PBEsol run on tin replacing nickel at a Σ9 (221)/[1-10] symmetrical tilt grain boundary in NiAl with the CsCl structure, with 1.35 solute atoms per square nanometre (remark: not checked against measurements; a lower structure may exist) finished: E_seg at the most stable site vs. the same site type in bulk NiAl (negative if bound) = -1.79 eV